According to r²SCAN, orthorhombic Hf5Rh6Pd [Immm, #71] has a number of 5d electrons per hafnium atom in filled states of 2.8, a band center ε_5d − E_F of occupied Hf states of -3.38 eV, a number of 4d electrons per rhodium atom in filled states of 8.3, a band center ε_4d − E_F of occupied Rh states of -3.27 eV, a number of 4d electrons per palladium atom in filled states of 9.2 and a band center ε_4d − E_F of occupied Pd states of -3.35 eV.